formula  space group  functional  density of states within about 0.2 eV of the Fermi energy [states/eV per atom]  arithmetic mean of the Voigt and Reuss shear moduli [GPa]  isotropic Young's modulus in the Voigt–Reuss–Hill (VRH) scheme [GPa]  elastic constant C11 [GPa]  elastic constant C12 [GPa]  elastic constant C13 [GPa]
Rh-Mg-Sn compound Rh2Mg2Sn  P-3m1, No. 164  DFT-r2SCAN  0.421  45.59  119.6  189.7  95.69  57.92